DFT results

C10H10CuN6O6 in P-1 by r²SCAN+rVV10 -> max. phonon frequency 3247 cm⁻¹, highest Γ-point LO phonon wavenumber 3247 cm⁻¹, mean phonon frequency 996 cm⁻¹, Debye temperature Θ_D based on the mean phonon frequency ⟨ω⟩ 1911 K, largest phonon band gap 1408 cm⁻¹, zero-point energy (ZPE) 185.2 meV/atom